{"compound": "Mo((CH3)3CN)2Cl2 adsorbed on Mo(110) precovered with 5.7 CH3 per nm²", "system": "1.75 nm² cell", "method": "rev-vdW-DF2", "remark": "this method missed its lab check on clean surfaces; a ligand has nearly left the adsorbed molecule; an adsorbed state may be short-lived; it may split as it lands", "E_ads − E_ads(clean surface), positive if weaker [eV]": 3.07}
{"compound": "amorphous SiOC (9 at.% C, no H, modeled as Si42C10O64)", "system": "reaction Si-O + H2S → Si-SH + H-O of one molecule with one Si-O bond, at one 1.67 Å bond picked as typical, with the attacked Si bonded to 3 O and 1 C, and the leaving O to 2 Si at an angle of 131° to the bond", "method": "r2SCAN on r2SCAN+rVV10 geometries", "remark": "barely checked against measurements; the glass is a bond-switching model; other bonds change too; probably about 0.2 eV too low, to judge by coupled cluster on molecules; the highest of 2 saddles", "energy of the activated complex relative to the free gas and the bare glass [eV]": 2.77, "activation energy relative to the molecule's lowest-energy state next to the bond [eV]": 3.00}